DFT results

crystal	symmetry	case	method	remark	result	lab value
Al2BiP	I-42d	Cd interstitial (Cd(i))	the study of a defect (r²SCAN+rVV10, against HSE06's band edges)	-	defect formation energy at mid-gap under the most favorable growth conditions 2.36 eV; midgap interstitial formation energy E_form relative to the elemental phase 2.36 eV	-
FeBi	P63/mmc	-	r2SCAN meta-GGA	-	highest magnetic moment on any atom 2.85 Bohr magnetons; μ_0M 0.74 T; unsigned degree of spin polarisation at E_F 20 %; FM stabilisation energy against the most favourable competing order 25 meV per magnetic atom	-
Pd7Au(110)	Fm-3m	-	r2SCAN meta-GGA	-	workfunction 4.88 eV	-
PbMg8Cd3S12	P1	-	G0W0 with the Bethe-Salpeter equation (from r²SCAN)	estimated for the indirect exciton, with the direct one at 3.13 eV	calculated E_g^opt (G0W0+BSE) 2.80 eV	-
CaAgZn	C2/m	-	r²SCAN+rVV10	-	total magnetic moment per atom 0.00 Bohr magnetons per atom	-
scheelite-type lanthanum arsenate	-	-	HSE06 (on a learned potential's structures, which DFT didn't relax again where its forces were small, with any size correction from that potential's own relaxations, and in HSE06's lattice)	-	HSE06-calculated migration energy E_m of Cu_i along the easiest route 1.156 eV	-
CaZnBi2	P4/nmm	-	r2SCAN meta-GGA	-	modulus of elasticity in shear 18 GPa; modulus of elasticity in tension 47 GPa	-
chromium dinitride	P63/mmc	Li interstitial (Li(i))	r2SCAN meta-GGA	-	relaxation volume of one Li interstitial 6.8 Å^3; net cell magnetic moment change ΔM for one added Li atom 0.32 Bohr magnetons	-
chalcopyrite copper indium telluride	-	-	r2SCAN meta-GGA	-	calculated density 5.94 g/cm3; ΔE vs. competing phases -34 meV per atom; cohesive energy 3.07 eV/atom	density = 6.1 g/cm³ (chalcopyrite), cohesive energy = 2.78 eV per atom (mass spectrometry)
BaSrCuSi	Amm2	-	r2SCAN meta-GGA	-	formation energy per atom -0.27 eV/atom	-
Ba2VO4	P21/c	(012) surface	r²SCAN+U+rVV10	-	surface energy per unit area 0.84 J m-2	-
lithium zinc germanate	Pc	-	HSE06 hybrid DFT	-	mean atomic volume 10.9 Å³/atom	-
TaCuGa2(101)	P4/mmm	-	r2SCAN meta-GGA	-	workfunction 4.33 eV	-
CoBe3(111)	P4/mmm	-	r2SCAN meta-GGA	-	workfunction 5.18 eV	-
Ta4GaSi	P4/nbm	-	r2SCAN meta-GGA	-	Wulff-shape surface energy Σγ_hkl A_hkl/ΣA_hkl 2.63 J m-2; flatness of the equilibrium crystal habit 1.122; equilibrium crystal shape (ECS) elongation 1; Wulff shape sphericity Ψ 0.96; formation energy E_f of 5 nm NPs -0.119 eV/atom	-
LaBiO4(110)	P21/c	-	r²SCAN+rVV10	-	surface energy per unit area 0.86 J m-2	-